DFT results

According to HSE06, Al at the Hf position paired with Y at the Hf position (AlHf–YHf) in monoclinic hafnia (#14) (charge -1, spin 1/2, about C1 symmetry, nucleus: O with 1 Al at 1.88 Å, 1 Hf at 2.14 Å and 1 Y at 2.53 Å, with the most spin) (remark: this charge is never the stable one) has a ¹⁷O isotropic hyperfine coupling constant of -57.3 MHz, an anisotropic ¹⁷O hyperfine coupling constant b (A∥ = a + 2b) of -85.5 MHz, a ¹⁷O quadrupolar coupling constant C_Q of -9.16 MHz, a quadrupolar asymmetry parameter η_Q of 0.66, a net unpaired spin inside the atomic Voronoi polyhedron of 0.542 electrons and a s-orbital spin population in the atom's PAW sphere of 0.011 electrons.